Task: estimate the r2SCAN+rVV10 with HSE06 band edges result for an orthorhombic MgTi₂O₅(001)/zinc-blende AlSb(110) heterostructure.
Answer: VBM of MgTi₂O₅ relative to AlSb -3.87 eV and CBM of MgTi₂O₅ relative to AlSb -0.971 eV

Task: estimate the r2SCAN+rVV10 with HSE06 band edges result for a cuprite Cu₂O(110)/antiperovskite K₃OI(110) heterostructure.
Answer: VBM of Cu₂O relative to K₃OI -0.0624 eV and CBM of Cu₂O relative to K₃OI -0.465 eV

Task: estimate the r2SCAN+rVV10 with HSE06 band edges result for a cubic Rb₂TeCl₆(100)/tetragonal AgTaF₆(001) heterostructure.
Answer: VBM of Rb₂TeCl₆ relative to AgTaF₆ 1.67 eV and CBM of Rb₂TeCl₆ relative to AgTaF₆ -0.452 eV

Q: What does r2SCAN+rVV10 with HSE06 band edges give for an orthorhombic SrBi₂Ta₂O₉(100)/tetragonal ZnGeAs₂(100) heterostructure?
A: The VBM of SrBi₂Ta₂O₉ relative to ZnGeAs₂ is -3.40 eV and the CBM of SrBi₂Ta₂O₉ relative to ZnGeAs₂ is -0.690 eV.

Q: What does r2SCAN+rVV10 with HSE06 band edges give for F-43m GaSb(110) on F-43m DyNiSb(110), fit 2 (remark: 4f levels left out)?
A: The VBM of GaSb relative to DyNiSb is -0.0319 eV and the CBM of GaSb relative to DyNiSb is 0.151 eV.

Q: What does r2SCAN+rVV10 with HSE06 band edges give for a hexagonal CuAlO₂(101̄0)/tetragonal CuInSe₂(110) heterostructure?
A: The VBM of CuAlO₂ relative to CuInSe₂ is -1.23 eV and the CBM of CuAlO₂ relative to CuInSe₂ is 1.53 eV.

Q: What does r2SCAN+rVV10 with HSE06 band edges give for a cubic MgSe(100)/rhombohedral Bi₂Te₃(0001) heterostructure?
A: The VBM of MgSe relative to Bi₂Te₃ is -0.0835 eV and the CBM of MgSe relative to Bi₂Te₃ is 2.19 eV.

Task: estimate the r2SCAN+rVV10 with HSE06 band edges result for Pca21 CoAsS(010) on P63/mmc MoSe2(0001).
Answer: VBM of CoAsS relative to MoSe₂ -0.641 eV and CBM of CoAsS relative to MoSe₂ -0.258 eV

Task: estimate the r2SCAN+rVV10 with HSE06 band edges result for a trigonal SnS₂(0001)/apatite Ca₅P₃O₁₂F(0001) heterostructure.
Answer: VBM of SnS₂ relative to Ca₅P₃O₁₂F 0.0478 eV and CBM of SnS₂ relative to Ca₅P₃O₁₂F -5.21 eV

Task: estimate the r2SCAN+rVV10 with HSE06 band edges result for a tetragonal AgIn₅Se₈(001)/cubic GaAs(100) heterostructure, lattice match 2.
Answer: VBM of AgIn₅Se₈ relative to GaAs -1.61 eV and CBM of AgIn₅Se₈ relative to GaAs -1.73 eV

Task: estimate the r2SCAN+rVV10 with HSE06 band edges result for a half-Heusler ZrCoBi(110)/SiC(110) [F4̄3m] heterostructure.
Answer: VBM of ZrCoBi relative to SiC 0.821 eV and CBM of ZrCoBi relative to SiC -0.108 eV

Q: What does r2SCAN+rVV10 with HSE06 band edges give for a tetragonal CuAlSe₂(101)/tetragonal InGaAs₂(100) [zincblende (110)] heterostructure?
A: The VBM of CuAlSe₂ relative to InGaAs₂ is -0.401 eV and the CBM of CuAlSe₂ relative to InGaAs₂ is 1.35 eV.

Q: What does r2SCAN+rVV10 with HSE06 band edges give for a cubic MgSe(100)/rhombohedral CaUO₄(011̄2) heterostructure?
A: The VBM of MgSe relative to CaUO₄ is 2.54 eV and the CBM of MgSe relative to CaUO₄ is 1.49 eV.

Q: What does r2SCAN+rVV10 with HSE06 band edges give for an orthorhombic GeSe(100)/cubic ScPdSb(110) heterostructure?
A: The VBM of GeSe relative to ScPdSb is -1.04 eV and the CBM of GeSe relative to ScPdSb is -0.108 eV.

Task: estimate the r2SCAN+rVV10 with HSE06 band edges result for Fm-3m SrCl2(111) on Ibam SiSe2(010).
Answer: VBM of SrCl₂ relative to SiSe₂ -1.59 eV and CBM of SrCl₂ relative to SiSe₂ 2.40 eV

Q: What does r2SCAN+rVV10 with HSE06 band edges give for a rhombohedral RbIO₃(112̄0)/trigonal CaMg₂N₂(0001) heterostructure?
A: The VBM of RbIO₃ relative to CaMg₂N₂ is -2.70 eV and the CBM of RbIO₃ relative to CaMg₂N₂ is -2.42 eV.

Task: estimate the r2SCAN+rVV10 with HSE06 band edges result for an orthorhombic Ag₂BaSnSe₄(010)/cubic InP(111)B heterostructure.
Answer: VBM of Ag₂BaSnSe₄ relative to InP 1.22 eV and CBM of Ag₂BaSnSe₄ relative to InP 0.715 eV

Q: What does r2SCAN+rVV10 with HSE06 band edges give for R-3m Al4C3(0001) on F-43m BP(111)B?
A: The VBM of Al₄C₃ relative to BP is -1.26 eV and the CBM of Al₄C₃ relative to BP is -1.07 eV.

Task: estimate the r2SCAN+rVV10 with HSE06 band edges result for a tetragonal HfO₂(001)/tetragonal AlGaAs₂(001) [zincblende (100)] heterostructure.
Answer: VBM of HfO₂ relative to AlGaAs₂ -4.37 eV and CBM of HfO₂ relative to AlGaAs₂ 0.181 eV

Task: estimate the r2SCAN+rVV10 with HSE06 band edges result for a tetragonal InGaP₂(100) [zincblende (110)]/trigonal CaCd₂Sb₂(0001) heterostructure.
Answer: VBM of InGaP₂ relative to CaCd₂Sb₂ -0.912 eV and CBM of InGaP₂ relative to CaCd₂Sb₂ 0.290 eV

Task: estimate the r2SCAN+rVV10 with HSE06 band edges result for P2/c InTaO4(110) on Pca21 HfO2(110), fit 3.
Answer: VBM of InTaO₄ relative to HfO₂ -0.335 eV and CBM of InTaO₄ relative to HfO₂ -1.02 eV

Task: estimate the r2SCAN+rVV10 with HSE06 band edges result for a cubic ZnS(110)/orthorhombic OsAs₂(001) heterostructure, lattice match 2.
Answer: VBM of ZnS relative to OsAs₂ -1.15 eV and CBM of ZnS relative to OsAs₂ 0.996 eV

Task: estimate the r2SCAN+rVV10 with HSE06 band edges result for a hexagonal MoTe₂(0001)/tetragonal CuGaS₂(101) heterostructure.
Answer: VBM of MoTe₂ relative to CuGaS₂ 0.108 eV and CBM of MoTe₂ relative to CuGaS₂ -0.867 eV

Q: What does r2SCAN+rVV10 with HSE06 band edges give for Fm-3m KBr(110) on Fd-3m Si(110), fit 2?
A: The VBM of KBr relative to Si is -3.21 eV and the CBM of KBr relative to Si is 1.19 eV.

Task: estimate the r2SCAN+rVV10 with HSE06 band edges result for Pnma CuSbS2(001) on Pm-3m SrTiO3(100).
Answer: VBM of CuSbS₂ relative to SrTiO₃ 0.360 eV and CBM of CuSbS₂ relative to SrTiO₃ -1.34 eV

Task: estimate the r2SCAN+rVV10 with HSE06 band edges result for a monoclinic Ag₂SiS₃(101̄)/hexagonal MoS₂(0001) heterostructure.
Answer: VBM of Ag₂SiS₃ relative to MoS₂ -0.370 eV and CBM of Ag₂SiS₃ relative to MoS₂ 0.691 eV

Task: estimate the r2SCAN+rVV10 with HSE06 band edges result for a tetragonal SnO₂(101)/hexagonal AgCoO₂(0001) heterostructure.
Answer: VBM of SnO₂ relative to AgCoO₂ -1.52 eV and CBM of SnO₂ relative to AgCoO₂ -1.46 eV

Q: What does r2SCAN+rVV10 with HSE06 band edges give for a cubic ZrO₂(111)/monoclinic Y₂Si₂O₇(010) heterostructure?
A: The VBM of ZrO₂ relative to Y₂Si₂O₇ is -0.724 eV and the CBM of ZrO₂ relative to Y₂Si₂O₇ is -2.35 eV.

Task: estimate the r2SCAN+rVV10 with HSE06 band edges result for a trigonal Ge₂Sb₂Te₅(0001)/cubic Si(111) heterostructure, lattice match 3.
Answer: VBM of Ge₂Sb₂Te₅ relative to Si 0.357 eV and CBM of Ge₂Sb₂Te₅ relative to Si -0.426 eV

Q: What does r2SCAN+rVV10 with HSE06 band edges give for F-43m GaSb(110) on Pnma GeS(001), fit 2?
A: The VBM of GaSb relative to GeS is 0.370 eV and the CBM of GaSb relative to GeS is -0.704 eV.

Q: What does r2SCAN+rVV10 with HSE06 band edges give for a hexagonal perovskite Ba₅Nb₄O₁₅(0001)/trigonal BaMg₂Sb₂(0001) heterostructure?
A: The VBM of Ba₅Nb₄O₁₅ relative to BaMg₂Sb₂ is -3.47 eV and the CBM of Ba₅Nb₄O₁₅ relative to BaMg₂Sb₂ is -0.538 eV.

Q: What does r2SCAN+rVV10 with HSE06 band edges give for R-3 TiNb3O6(10-11) on I-42d CuGaSe2(110)?
A: The VBM of TiNb₃O₆ relative to CuGaSe₂ is -0.336 eV and the CBM of TiNb₃O₆ relative to CuGaSe₂ is -0.352 eV.